## interstitial H in amorphous In-Ga-Zn oxide (In:Ga:Zn = 1:3:2), 168-atom sample no. 1
HSE06 (relaxed in HSE06) + transition-state theory with r2SCAN prefactors results
remark: a learned potential made the glass; the activation energy is too high, to judge by measurements
log D0 (base 10, D0 in cm²/s) from the Arrhenius relation D = D0 exp(-Ea/kT), q = +1, 100 to 400 °C: -1.4

## V_O defect in amorphous In-Ga-Zn oxide, In/Ga/Zn = 5/1/6, model 2 (162 atoms/cell)
HSE06 (relaxed in HSE06) + transition-state theory with r2SCAN prefactors results
remark: a learned potential made the glass; not checked against measurements; corrected for the glass's own relaxation
log D0 (base 10, D0 in cm²/s) from the Arrhenius relation D = D0 exp(-Ea/kT), q = +2, 100 to 400 °C: -0.1

## H at an interstitial site in amorphous Ga-Zn oxide (Ga:Zn = 5:1 at. ratio), model 6 (174 atoms/cell)
HSE06 (relaxed in HSE06) + transition-state theory with r2SCAN prefactors results
remark: a learned potential made the glass; the activation energy is too high, to judge by measurements
log D0 (base 10, D0 in cm²/s) from the Arrhenius relation D = D0 exp(-Ea/kT), q = +1, 100 to 400 °C: -0.7